{"compound": "single Rb impurity in carbon-doped silicon oxide (SiCOH) with 25% CH2 bridging", "system": "defect charge +1, ensemble average over cells", "method": "r²SCAN", "remark": "the glass is a bond-switching model", "Rb Bader charge, initial configuration of migration [e]": 0.93, "M_tot at the migration IS [Bohr magnetons]": 0, "nearest-neighbor distance of Rb in the initial state of migration [Å]": 2.85, "E_strain of the glass (initial state of migration) [eV]": 0.21}
{"compound": "amorphous SiO2 with one added Rb atom", "system": "defect charge +1, ensemble average over cells", "method": "r²SCAN", "remark": "a learned potential made the glass", "Rb Bader charge, initial configuration of migration [e]": 0.92, "M_tot at the migration IS [Bohr magnetons]": 0, "nearest-neighbor distance of Rb in the initial state of migration [Å]": 2.94, "E_strain of the glass (initial state of migration) [eV]": 0.23}